First-principles data

| crystal | space group | system | theory | remark | result |
|---|---|---|---|---|---|
| monoclinic ZrO₂ | - | B-for-Zr substitution (BZr), μ_B = 0 eV and μ_Zr = 0 eV, referenced to the elements | r2SCAN with HSE06 band edges + a polaron self-interaction correction | not checked against measurements | formation energy with Fermi level at valence band top (charge 0) 7.18 eV |
| β-Si₃N₄ | #176 | Ti-for-Si substitution (TiSi), dopant-favourable growth limit, (Δμ_Ti, Δμ_Si) = (-2.87, -1.6) eV with respect to the elements | r2SCAN with HSE06 band edges | not checked against measurements | formation energy with Fermi level at valence band top (charge 0) 1.38 eV; formation energy with Fermi level at valence band top (charge -1) 5.28 eV; formation energy with Fermi level at valence band top (charge -2) 10.72 eV; formation energy with Fermi level in mid gap 1.38 eV |
| 4H-SiC | #186 | Cr in an interstitial position (Crᵢ), at the chemical-potential limit giving the lowest formation energy, Δμ(Cr) = -0.01 eV (elemental reference) | r2SCAN with HSE06 band edges | a lower state may be missing; not checked against measurements | formation energy with Fermi level at valence band top (charge +2) 2.83 eV; formation energy with Fermi level at valence band top (charge +1) 4.04 eV; formation energy with Fermi level at valence band top (charge 0) 6.42 eV; formation energy with Fermi level at valence band top (charge -1) 9.70 eV; formation energy with Fermi level at valence band top (charge -2) 13.10 eV; formation energy with Fermi level in mid gap 5.61 eV |
| rhombohedral ZnInGaO₄ | #160 | P in an interstitial position (Pᵢ), at the chemical-potential limit giving the lowest formation energy, Δμ(P) = -1.35 eV (elemental reference) | r2SCAN with HSE06 band edges | a lower state may be missing; an unsure finite-size correction; not checked against measurements | formation energy with Fermi level at valence band top (charge +3) -3.78 eV |
| ferroelectric LiTaO₃ | #161 | Ru in an interstitial position (Ruᵢ), at the chemical-potential limit giving the lowest formation energy, Δμ(Ru) = 0 eV (elemental reference) | r2SCAN with HSE06 band edges + a polaron self-interaction correction | a lower state may be missing; not checked against measurements | formation energy with Fermi level at valence band top (charge +1) 0.68 eV |